DFT results

According to r²SCAN+U, groatite (NaCaMn2(HPO4)2(PO4)) (evaluated at temperature T = 600 K) has a phonon frequency below which 50% of the heat is carried of 61 cm^-1 and a phonon frequency below which 90% of the heat is carried of 234 cm^-1. According to r²SCAN+rVV10, ordered Ba0.25Ca0.75Te [P63/mmc, no. 194] (evaluated at temperature T = 300 K) has a phonon frequency below which 50% of the heat is carried of 50 cm^-1 and a phonon frequency below which 90% of the heat is carried of 93 cm^-1. At the r²SCAN+rVV10 level, Ba2Zr6BCl17 [I4/m, no. 87] (evaluated at temperature T = 600 K) shows a phonon frequency below which 50% of the heat is carried of 27 cm^-1 and a phonon frequency below which 90% of the heat is carried of 211 cm^-1. According to DFT-r2SCAN, Hf3Ni4Sb2As2 [I-42m, no. 121] (evaluated at temperature T = 300 K) has a phonon frequency below which 50% of the heat is carried of 50 cm^-1 and a phonon frequency below which 90% of the heat is carried of 109 cm^-1. According to r²SCAN+rVV10, BaEr2Se4 [Pnma, no. 62] (evaluated at temperature T = 600 K) has a phonon frequency below which 50% of the heat is carried of 39 cm^-1 and a phonon frequency below which 90% of the heat is carried of 90 cm^-1. At the r²SCAN+U level, Ba3CoScO6 [R-3c] (at 300 K) shows a phonon frequency below which 50% of the heat is carried of 68 cm^-1 and a phonon frequency below which 90% of the heat is carried of 314 cm^-1. According to DFT-r2SCAN, ZrGeO4 [I41/amd, no. 141] (evaluated at temperature T = 600 K) has a phonon frequency below which 50% of the heat is carried of 99 cm^-1 and a phonon frequency below which 90% of the heat is carried of 273 cm^-1. According to DFT-r2SCAN, Sr2CuO2F2 [I4/mmm, no. 139] (evaluated at temperature T = 300 K) has a phonon frequency below which 50% of the heat is carried of 78 cm^-1 and a phonon frequency below which 90% of the heat is carried of 258 cm^-1. At the r²SCAN+U level, CoAl4B2O10 [P21/c, no. 14] (evaluated at temperature T = 600 K) shows a phonon frequency below which 50% of the heat is carried of 117 cm^-1 and a phonon frequency below which 90% of the heat is carried of 365 cm^-1. At the DFT-r2SCAN level, ZnGeP2 [P-4m2, no. 115] (evaluated at temperature T = 300 K) shows a phonon frequency below which 50% of the heat is carried of 65 cm^-1 and a phonon frequency below which 90% of the heat is carried of 113 cm^-1. According to DFT-r2SCAN, BaFe2OS2 [Pmmn, no. 59] (evaluated at temperature T = 300 K) has a phonon frequency below which 50% of the heat is carried of 45 cm^-1 and a phonon frequency below which 90% of the heat is carried of 108 cm^-1. At the DFT-r2SCAN level, ScRuSbO6 [P42nm] (at 600 K) shows a phonon frequency below which 50% of the heat is carried of 84 cm^-1 and a phonon frequency below which 90% of the heat is carried of 226 cm^-1.